When Bi2Sb4SeTe8 in Cm (+2.4% equibiaxial strain in (001)) is calculated with r²SCAN+D3(BJ), the computed smallest valence-to-conduction band gap at the same k-point is 0.341 eV.